When trigonal PtReS₃Se (space group P3m1) is calculated with PBE+D3(BJ), the mass per unit volume is 8.507 g cm⁻³, the average nearest-neighbor distance is 2.429 Å, the unit-cell edge length a is 3.276 Å, the lattice constant c is 11.69 Å and the mean distance d_avg of the 6 nearest atoms from the Pt site is 2.498 Å. When cubic barium zirconium titanium oxide (Ba₂ZrTiO₆) (space group Fm3̄m) (+2% uniaxial strain along [001]) is calculated with LDA, the mass per unit volume is 6.340 g cm⁻³, the average nearest-neighbor distance is 2.153 Å, the shortest Zr–neighbor distance in the first coordination shell is 2.075 Å, the largest Zr–ligand distance in the first coordination shell is 2.115 Å and the mean strain normal to the load axis is -0.434 %. When trigonal gallium aluminum nitride (Ga₂AlN₃) (space group P3m1) (P3m1 order with 33% unlike pairs) is calculated with GGA-PBEsol, the mass per unit volume is 5.213 g cm⁻³, the average nearest-neighbor distance is 1.919 Å, the unit-cell edge length a is 3.158 Å and the lattice constant c is 15.38 Å. We ran GGA-PBEsol on ZnAl (space group Cmmm) and found that its mass per unit volume is 4.835 g cm⁻³, its average nearest-neighbor distance is 2.635 Å, its unit-cell edge length a is 2.635 Å, its lattice constant b is 5.035 Å, its lattice constant c is 4.782 Å and its mean distance d_avg of the 10 nearest atoms from the Zn site is 2.755 Å. When rhombohedral scandium gallium aluminum sulfide (ScGa₂AlS₆) (space group R3) is calculated with LDA, the mass per unit volume is 3.712 g cm⁻³, the average nearest-neighbor distance is 2.379 Å, the unit-cell edge length a is 6.141 Å, the lattice constant c is 16.59 Å and the mean distance d_avg of the 6 nearest atoms from the Sc site is 2.527 Å. We ran GGA-PBE on cubic platinum manganese silicide (PtMnSi) (space group F4̄3m) and found that its mass per unit volume is 9.429 g cm⁻³, its average nearest-neighbor distance is 2.515 Å, its unit-cell edge length a is 5.808 Å and its mean distance d_avg of the 8 nearest atoms from the Pt site is 2.515 Å. We ran GGA-PBEsol on trigonal calcium cadmium zinc oxide (CaCd₂ZnO₄) (space group P3m1) and found that its mass per unit volume is 5.305 g cm⁻³, its average nearest-neighbor distance is 2.110 Å, its unit-cell edge length a is 3.555 Å, its lattice constant c is 11.27 Å and its mean distance d_avg of the 4 nearest atoms from the Ca site is 2.198 Å. We ran GGA-PBEsol on Ag3Ni3Sn2 (space group P-4m2) and found that its mass per unit volume is 10.13 g cm⁻³, its average nearest-neighbor distance is 2.660 Å, its unit-cell edge length a is 4.278 Å, its lattice constant c is 6.605 Å and its mean distance d_avg of the 12 nearest atoms from the Ni site is 2.797 Å.